First-principles data

Within HSE06 hybrid DFT, a (100) slab of CsRbPdSe2 (Imm2) (film thickness 3.8 Å) (remark: doubtful: it includes the strain energy of another functional's geometry) is found to have a surface energy σ of 0.4 J/m².

Within DFT-LDA, a (100) slab of KBiO2 (C2/c) (film thickness 12.8 Å) is found to have a surface energy σ of 0.7 J/m².

A (100) slab of SrVCoP2 (I-4m2) (film thickness 7.6 Å) was studied in r2SCAN meta-GGA (remark: doubtful: it includes the strain energy of another functional's geometry), where its surface energy σ equals 1.4 J/m².

Within DFT (PBEsol), a (010) slab of Ba2TiS3Se (Immm) (film thickness 12.2 Å) is found to have a surface energy σ of 0.4 J/m².

Within BEEF-vdW, a (101) slab of Ti6CSb2 (Fm-3m) (film thickness 14.3 Å) (remark: doubtful: it includes the strain energy of another functional's geometry) is found to have a surface energy σ of 1.4 J/m².

Within vdW-DF3-opt1, the (100) surface of CuZn2Al (Pmmn) (8.6 Å film) (remark: doubtful: it includes the strain energy of another functional's geometry) is found to have a surface energy σ of 0.9 J/m².

A (100) slab of layered antiperovskite Na4OI2 (film thickness 9.3 Å) was studied in DFT (PBEsol), where its surface energy σ equals 0.3 J/m².

Within PET-OMat-S (machine-learned potential), a (11-20) slab of CsZnInCl6 (P312) (film thickness 6.5 Å) is found to have a surface energy σ of 0.0 J/m².

Within HSE06 hybrid DFT, a (010) slab of ScAu5 (C2/m) (film thickness 4.1 Å) (remark: doubtful: it includes the strain energy of another functional's geometry) is found to have a surface energy σ of 1.2 J/m².

Within r2SCAN+SOC, the (101) surface of ZrTa2Al4 (I4/mmm) (12.6 Å film) is found to have a surface energy σ of 2.1 J/m².

A (100) slab of Sr2Ca2Bi2S (I4/mmm) (film thickness 5.2 Å) was studied in BEEF-vdW (remark: doubtful: it includes the strain energy of another functional's geometry), where its surface energy σ equals 0.5 J/m².

Within SevenNet-l3i5 (machine-learned potential), a (001) slab of Pt2Ag3 (I4/mmm) (film thickness 10.3 Å) is found to have a surface energy σ of 1.2 J/m².